Calculated properties

| Formula | Symmetry | Functional | Formation energy per atom [eV atom⁻¹] |
|---|---|---|---|
| Al3VO7 | R3m | HSE06 | -2.9 |